At the r²SCAN+rVV10 level, wurtzite AlN with 16.7% Mg and 16.7% Hf on the cation sublattice (zero stress, one Al32Mg8Hf8N48 special quasirandom structure (SQS)) shows a mean Born effective charge of nitrogen at right angles to the c axis of -2.63 e and an average cc component of the Born effective charge tensor of N of -2.83 e. According to r²SCAN+rVV10, wurtzite AlN with 33.3% Mg and 16.7% Ta on the cation sublattice (zero stress, one Al24Mg16Ta8N48 special quasirandom structure (SQS)) has a mean Born effective charge of nitrogen at right angles to the c axis of -2.58 e and an average cc component of the Born effective charge tensor of N of -2.83 e. According to r²SCAN+rVV10, wurtzite AlN with 8.33% Zn and 8.33% Hf on the cation sublattice ((0001) layer biaxially strained by -2%, one Al40Zn4Hf4N48 quasirandom cell, no configurational averaging) has a mean Born effective charge of nitrogen at right angles to the c axis of -2.59 e and an average cc component of the Born effective charge tensor of N of -2.76 e. According to r²SCAN+rVV10, wurtzite Al0.67Sc0.33N with Si on 8.33% of the cation sites and C on 8.33% of the anion sites (zero stress, one Al28Sc16Si4C4N44 special quasirandom structure (SQS)) has a mean Born effective charge of nitrogen at right angles to the c axis of -2.82 e, an average cc component of the Born effective charge tensor of N of -2.97 e, a mean Born effective charge of carbon at right angles to the c axis of -2.72 e and an average cc component of the Born effective charge tensor of C of -3.32 e. According to r²SCAN+rVV10, Mg-doped wurtzite Al0.67Sc0.33N with 18.8% cation substitution and compensating N vacancies on 6.25% of N sites (zero stress, one Al23Sc16Mg9N45 special quasirandom structure (SQS)) has a mean Born effective charge of nitrogen at right angles to the c axis of -2.71 e and an average cc component of the Born effective charge tensor of N of -2.87 e. According to r²SCAN+rVV10, wurtzite Al0.75Sc0.25N with In on 4.17% of the cation sites (stress-free, one quasi-random Al34Sc12In2N48 cell) has a mean Born effective charge of nitrogen at right angles to the c axis of -2.71 e and an average cc component of the Born effective charge tensor of N of -2.86 e. According to r²SCAN+rVV10, wurtzite AlN with Ca on 16.7% of the cation sites and Zr on 16.7% of the cation sites (stress-free, one quasi-random Al32Ca8Zr8N48 cell) has a mean Born effective charge of nitrogen at right angles to the c axis of -2.75 e and an average cc component of the Born effective charge tensor of N of -2.87 e. At the r²SCAN+rVV10 level, wurtzite GaN with 16.7% Zn and 16.7% Si on the cation sublattice ((0001) layer biaxially strained by -2%, one Ga32Zn8Si8N48 quasirandom cell, no configurational averaging) shows a mean Born effective charge of nitrogen at right angles to the c axis of -2.59 e and an average cc component of the Born effective charge tensor of N of -2.74 e. At the r²SCAN+rVV10 level, wurtzite AlN with 16.7% Ca and 16.7% Si on the cation sublattice (zero stress, one Al32Ca8Si8N48 special quasirandom structure (SQS)) shows a mean Born effective charge of nitrogen at right angles to the c axis of -2.61 e and an average cc component of the Born effective charge tensor of N of -2.70 e. According to r²SCAN+rVV10, wurtzite AlN with 16.7% Zn and 16.7% Hf on the cation sublattice ((0001) layer biaxially strained by 0%, one Al32Zn8Hf8N48 quasirandom cell, no configurational averaging) has a mean Born effective charge of nitrogen at right angles to the c axis of -2.66 e and an average cc component of the Born effective charge tensor of N of -2.85 e. According to r²SCAN+rVV10, wurtzite AlN with 16.7% Ca and 8.33% V on the cation sublattice (zero stress, one Al36Ca8V4N48 special quasirandom structure (SQS)) has a mean Born effective charge of nitrogen at right angles to the c axis of -2.62 e and an average cc component of the Born effective charge tensor of N of -2.73 e. At the r²SCAN+rVV10 level, wz-Al0.67Sc0.33N with a cation-site B concentration of 16.7% ((0001) layer biaxially strained by -1%, one Al24Sc16B8N48 quasirandom cell, no configurational averaging) shows a mean Born effective charge of nitrogen at right angles to the c axis of -2.80 e and an average cc component of the Born effective charge tensor of N of -2.87 e.